Computed values

HSE run on baddeleyite-type HfO2, missing oxygen atom neighboring an aluminum-for-hafnium substitution, minimum-energy configuration at every charge state (remark: not checked against measurements) finished: defect relaxation volume in charge state -1 at EF = E_VBM = -4.9 Å3, relaxation volume in charge state -1 with the Fermi level at the conduction band minimum = -5.0 Å3, change in formation energy per unit tensile biaxial strain in the (001) plane for charge state -1 with the Fermi level at the valence band maximum = 121 meV/%, strain derivative of the defect formation energy under uniaxial tension along [100], charge state -1, Fermi level at the VBM = -12 meV/%
r²SCAN run on amorphous-phase InGaZnO4, O atom (bonded to 1 In, 1 Ga and 2 Zn; 2.78 Å from the defect) at an O vacancy holding one H (charge -1; as H on metal; the missing O was bonded to 2 In and 2 Zn; nearest metals Zn at 1.6 Å, Zn at 2.2 Å, In at 2.3 Å, In at 2.6 Å and Zn at 3.1 Å) (remark: not checked against measurements; a learned potential made the glass; it may ionize in a larger cell; metals trap two of the electrons, and in HSE06 such forms are almost never as stable as charge +1; includes a lasting rearrangement of the glass; without the cell's charged background, about 0.2 eV higher per unit of positive charge; with the core hole its sign may differ) finished: initial-state ΔBE(O 1s) vs. the O mean in the defect-free film = 0.08 eV, initial-state O 1s core-level shift (CLS) from the same atom's binding energy in the pristine structure = -0.11 eV